Task: estimate the HSE06@PBE result for Na₅AgTe₃ in P6̄2m.
Answer: theoretical VBM–CBM gap 1.4 eV